amorphous HfO2 surface bearing 6.7 OH groups per nm², inhibitor layer of pyrrole (bound by pyrrole + OH* → C4H4N* + H2O), supercell area of 1.19 nm² | HSE06-D3(BJ)//r2SCAN+rVV10 (remark: r2SCAN+rVV10 missed its lab check on layers' densities and losses; one patch of a glass that a learned potential made; the full layer is unfavourable at 200 °C and 100 Pa) | saturation uptake per unit area, until sites run out or further molecules gain over 0.5 eV less than the first 3.3 molecules per nm²
w-GaN:B with B at 8.33% of cation sites, film orientation (0001), -3% biaxial strain, single quasi-random Ga44B4N48 supercell, mono-domain | PBEsol (remark: not checked against measurements) | e31 -0.71 C/m2 | e15 -0.44 C/m2 | substrate-clamped piezoelectric coefficient (e31,f) -0.75 C/m2
the reaction Al(iPr-amd)I2* → AlI2* + iPr-amd* on Al/Co-terminated CoAl(110), iPr-amd: N,N'-diisopropylacetamidinate | RPBE//rev-vdW-DF2 (remark: only an estimate, as no saddle converged; further bonds break past the saddle) | transition-state energy relative to the gas-phase reactant 2.48 eV
Si dangling bond backed by two Si and one Ge near the interface of the HfO2/SiO2 stack on Si0.75Ge0.25(001) strained to Si, 0.4 Å into the Si0.75Ge0.25 from interface 1, the upper (001) face of Si0.75Ge0.25 against SiO2, total charge +1, reaction: Si-H + H on an anion → bare Si + H2 | HISS (remark: one path at one site in one model; the reactants have a lower arrangement; the same calculation in HSE06 missed its lab check) | forward barrier height 1.27 eV | EFS − EIS 0.40 eV
one zirconium atom incorporated on the aluminum sublattice of IrAl at 2.2 Å below the Al/Ir-terminated (110) face | BEEF-vdW on rescaled rev-vdW-DF2 geometries (remark: the same calculation in rev-vdW-DF2 missed its lab check on pure metals) | reaction energy ΔE for host + Zr(s) → Zr-substituted host + Al(s) 0.34 eV | E_segr from a like site at 4.4 Å depth to this site (negative if exothermic) -0.36 eV
aqueous oxidation of the Si-Si bond of Si(BH3⁻)(SiH3)(OH)-SiH3 (a cluster model of silicon with boron) by peracetic acid, 3 additional explicit water molecules, 1 M etchant, single-step oxidation | r2SCAN-D4/SMD//B3LYP-D4 (remark: this method missed its lab check) | G_rel of the reactant complex (RC) at 25 °C, with the infinitely separated reactants set to zero 12.5 kJ/mol | Gibbs energy of the transition state relative to the separated reactants (2 Si-O bonds form, Si-Si breaks, O-O breaks and 5 H transfers, 25 °C) 57.2 kJ/mol | Gibbs free energy of the product complex relative to the separated reactants at 25 °C -494.1 kJ/mol
reaction Co(tmeda)Cl2* → CoCl2* + tmeda* on Co(0001), tmeda: tetramethylethylenediamine | r2SCAN+rVV10//rev-vdW-DF2 (remark: this method puts whole depositions too far uphill; a bond is so stretched that an adsorbate may be little more than its pieces) | ΔE_rxn (species adsorbed separately) 0.80 eV
amorphous In-Zn-O with In:Zn = 2:1, O atom (neighbours Zn at 1.92 Å (which has 4 O), Zn at 1.97 Å (4 O), Zn at 2.03 Å (4 O), In at 2.22 Å (6 O); 2.7 Å from the defect) at an O vacancy holding two H (charge 0; as two H on metals; the missing O was bonded to 2 In and 2 Zn; nearest metals In at 2.1 Å, Zn at 2.2 Å, Zn at 2.3 Å, In at 2.3 Å and Zn at 3.3 Å) | HSE06 on r2SCAN geometries (remark: such values missed their lab check; a learned potential made the glass) | ¹⁷O NMR quadrupolar coupling parameter C_Q -2.88 MHz | EFG asymmetry parameter η 0.31
Al atom dissolved interstitially in amorphous Y2Si2O7, EF at midgap | HSE06 on r2SCAN geometries (remark: not checked against measurements; a learned potential made the glass) | equilibrium charge state 3 e
the second transition state in the aqueous cleavage of the Ge-O bond of Ge(OH)3-OSi(OH)3 (a cluster model of SiGe's oxide) by HF with H3O⁺, 3 further explicit waters, etchant at 1 mol/L, its parts already together, associative path; at this point: H transfer | ωB97M-V/SMD//B3LYP-D4 | WBI of the Ge–O bond to the leaving group 0.45 | IAO partial charge of the central Ge 1.78 e | IAO-derived partial atomic charge on the O being displaced -0.91 e
W in place of one Al atom in the top plane of the Al-terminated Al3Ta(110) surface | rev-vdW-DF2 | perpendicular height of tungsten measured from the outermost atoms of the clean surface 0.01 Å | deviation of the tungsten atom from the regular lattice position 0.01 Å | d_min(W–Al) 2.64 Å | d_min(W–Ta) 2.73 Å | Bader charge on W -1.68 e | maximum relaxation distance of any host atom 0.14 Å
In-Ga-Zn oxide (amorphous, 3:1:2 metal atomic ratio), Ga atom (bonded to 5 O; 3.29 Å from the defect) at an O vacancy holding one H (charge -1; as H on metal; the missing O was bonded to 3 In and 1 Zn; nearest metals In at 1.7 Å, In at 2.1 Å, In at 2.5 Å, In at 2.7 Å and Zn at 3.7 Å) | r²SCAN (remark: not checked against measurements; a learned potential made the glass; it may ionize in a larger cell; metals trap two of the electrons, and in HSE06 such forms are almost never as stable as charge +1; without the cell's charged background, about 0.2 eV higher per unit of positive charge; with the core hole its sign may differ) | initial-state Ga 1s core-level shift (CLS) from the mean Ga binding energy in the defect-free film -0.31 eV | initial-state Ga 1s core-level binding energy shift relative to the same atom in the defect-free structure 0.02 eV
gaseous GeMe3Br, name: bromotrimethylgermane | PBE0-D3(BJ)//ωB97X-D3(BJ) (remark: not checked against measurements) | vertical IP 9.56 eV | adiabatic IP 9.28 eV
α-cristobalite SiO2(101) with 4.9 single silanols per nm², C atom (in C6H17HfN2O2; bonded to 2 H, N and C; one of 2 alike) of the adsorbed product of the step O-Hf(NEtMe)3* + H2O2 → O-Hf(NEtMe)2(OOH)* + HNEtMe (earlier: Hf(NEtMe)4 binds at O-H and loses NEtMe as HNEtMe), coverage 0.61 per nm² | PBEsol ΔSCF on r2SCAN+rVV10 geometries (remark: its lab check passed, but had no case like this; the product may have lower forms) | EB(C 1s) (adsorbate-free surface E_vac = 0, calibrated to one experimental line) 290.62 eV
gas-phase dissociative ionization e⁻ + MeSO3H → SO2(OH)⁺ + CH3 + 2 e⁻, parent molecule: methanesulfonic acid | CCSD(T)//ωB97X-D3(BJ) (remark: not checked against measurements) | thermochemical threshold Eth(0 K) 12.82 eV
MgF2(110), reaction Mg* + 2 F* + 2 H2(g) → Mg vacancy + MgH2(g) + 2 HF(g) at a top Mg atom (originally bonded to 5 F), 1.58 nm² cell | rev-vdW-DF2//r2SCAN+rVV10 (remark: r2SCAN+rVV10 missed its lab check on which materials etch) | ΔE_rxn per atom removed (overall reaction) 8.79 eV
beta-silicon nitride, vacancy on the Si sublattice neighboring a vacancy on the N sublattice, charge +1, spin 1, on the N site with 3 Si at a mean 1.73 Å, about C1 symmetry, nucleus: N with 3 Si at 1.70 to 1.74 Å, 4.83 Å from the atom with the most spin, mean of 2 alike | HSE06 | nitrogen-14 hyperfine interaction tensor eigenvalue closest to zero 1.76 MHz | ¹⁴N A-tensor eigenvalue of intermediate magnitude 1.83 MHz | A(¹⁴N) principal value (largest in magnitude) 5.85 MHz | core-polarization correction to the ¹⁴N Fermi-contact hyperfine coupling -1.22 MHz
clean GaAs(001)-c(4×4)α surface, reaction CBr4(g) → CBr3* + Br* (dissociative adsorption; CBr3 goes to the As atom and Br to the Ga atom) at the two atoms of one dimer (bare Ga and bare As), central member of a block of dimers, supercell area 1.28 nm² | rev-vdW-DF2//r2SCAN+rVV10 (remark: r2SCAN+rVV10 missed its lab check on barriers) | activation energy from the adsorbed state 0.27 eV | ETS relative to separated reactants -0.44 eV | reverse reaction barrier 1.39 eV | overall reaction barrier, maximum energy rise from any state to a subsequent state 0.27 eV
gas-phase reaction N2O → N2 + O | a collision-limit estimate on ωB97M-V//PBE0-D3(BJ) with Lindemann falloff (remark: not checked against measurements; the products need a change of spin) | log10 of an upper bound on the rate constant in s⁻¹ at 300 °C, in 100 Pa of N2 -5.3
adsorbed H2 on Co/Si-terminated CoSi2(110) | RPBE//rev-vdW-DF2 (remark: the same calculation in rev-vdW-DF2 missed its lab check on binding energies) | adsorption Gibbs free energy ΔG_ads(T, p) at T = 200 °C and p = 10 Pa, harmonic approximation 0.78 eV | adsorption Gibbs free energy ΔG_ads(T, p) at T = 300 °C and p = 10 Pa, harmonic approximation 0.98 eV | adsorption Gibbs free energy ΔG_ads(T, p) at T = 400 °C and p = 10 Pa, harmonic approximation 1.18 eV
fluorine-terminated silicon (110) with one Si-F bond per top-layer atom, etch step (*Si)(*SiF)2SiF + HF(g) → (*Si)(*SiF)SiF2 + *SiHF (HF breaking the Si-Si chain bond), in-plane cell area of 1.25 nm² | r2SCAN+rVV10 (remark: its k-points omit Γ, so the gap may be too wide) | calculated band gap of the thin slab before the reaction step, including surface states 2.00 eV | calculated thin-slab energy gap at the reaction saddle point, taking surface states into account 1.95 eV | calculated Eg of the thin slab with adsorbed products, surface states included 2.00 eV
surface reaction Ru(CH2CHCHCH2)* + O* = Ru* + CH2CHCHCH2O* on the (10-15) facet of Ru | harmonic transition-state theory on r2SCAN+rVV10//rev-vdW-DF2 (remark: the same calculation in rev-vdW-DF2 missed its lab check on barriers; an earlier saddle may be higher) | log10 of the forward rate constant in s⁻¹ at 200 °C, per site at unit coverages -15.4 | log10 of the forward rate constant in s⁻¹ at 300 °C, per site at unit coverages -10.5 | log10 of the forward rate constant in s⁻¹ at 400 °C, per site at unit coverages -7.1 | log10 of the reverse rate constant in s⁻¹ at 300 °C, per site at unit coverages 0.9
clean (100) surface of TiN, reaction RuO4 → RuO3* + O* at a full inhibitor layer of butylamine (bound by BuNH2 → C4H10N* + ½ H2; 5.6 per nm²), supercell area 1.78 nm², p_gas = 10 Pa | transition-state theory on rev-vdW-DF2//r2SCAN+rVV10 (remark: not checked against measurements; an unconfirmed saddle; its electronic state is in doubt; other bonds change too; the inhibitors move aside, over an unknown barrier; with estimated vibrations) | log10 kr (reverse reaction, kr in s⁻¹) at 250 °C 11.7 | lg of the reactive collision probability at the surface at 250 °C 0.0
a-InGaZnO4 cooled at a rate of 3 × 10¹² K/s, Ga atom (neighbours O at 1.88, 1.89, 1.92, 1.98 and 2.08 Å; nearest metal Zn at 2.87 Å), defect-free, melt-quenched sample 1 | LAK ΔSCF on r2SCAN geometries (remark: not checked against measurements; a learned potential made the glass) | Ga 2p core-level binding energy shift relative to the Ga average in the defect-free film 0.04 eV